formula	symmetry	system	theory	shear modulus [GPa]	Young's modulus E [GPa]
PrOs4Si2	Cmmm	-	PBE	138.7	342
sodium hydroxide (NaOH)	Amm2	-	r²SCAN+rVV10	20	53
V2OTe2	I4/mmm	-	r²SCAN+rVV10	30	73
fluorite-type terbium dihydride	-	-	PBE	51	127
chromium titanium nitride CrTiN2	Pmm2	-	PBE	231	554
cesium yttrium zinc selenide CsYZnSe3	Cmcm	-	r2SCAN	17	41
thallium phosphide (TlP)	P21/c	-	r²SCAN+rVV10	7	19
cesium lanthanum selenide CsLaSe2	R-3m	-	r²SCAN+rVV10	20	50
MnP-type iridium monosilicide	-	-	PBE	83.6	222
tantalum rhodium germanide TaRhGe	Pnma	-	r2SCAN	101	266
strontium tungstate (SrWO4)	I41/amd	-	r2SCAN	23.2	62
intermetallic Zr3Zn2	P42/mnm	-	PBE	29	80
NaGaH4	Cmcm	-	PBE	7	18
zirconium ruthenium silicide ZrRu2Si2	I4/mmm	-	r2SCAN	90.8	237
Ni3Sn-type lanthanum trialuminide	P63/mmc	-	r2SCAN	41.7	103
scandium tungsten boride ScWB4	Cmmm	no spin	r2SCAN	225	525
LuAgCd	P-62m	-	r2SCAN	24	66
lithium boride Li7B2	P-6m2	-	r2SCAN	15	37
potassium hexafluoroplatinate(IV) (K2PtF6)	P-3m1	-	r2SCAN	16	42
TlAuI3	P21/c	-	r²SCAN+rVV10	8	20
full-Heusler Sr2AuBi	-	no spin	r²SCAN+rVV10	24	59
intermetallic Eu2MgAg	Amm2	-	PBE	9	25
samarium vanadium rhodium silicide Sm2VRh3Si4	C222	-	r2SCAN	86	216
thortveitite-type scandium pyrogermanate	-	-	r2SCAN	61	161
cobalt nickel boride Co3NiB4	Pm	-	r2SCAN	150.3	389
calcium gadolinium tin carbide CaGd2SnC	P4/mmm	-	r2SCAN	58.6	138
Na2Nb4O7(SeO3)4	P-1	-	r²SCAN+rVV10	39	97
sodium orthothiosilicate (Na4SiS4)	P-43m	-	PBE	12	31
sodium lithium bromide Na3LiBr4	Cmc21	-	PBE	5.8	16
chalcopyrite CuAlS2	I-42d	-	PBE	35	93
γ-lithium metaborate	-	-	r²SCAN+rVV10	121	294
barium hydroxybromide (Ba(OH)Br)	Pnma	-	r2SCAN	11	29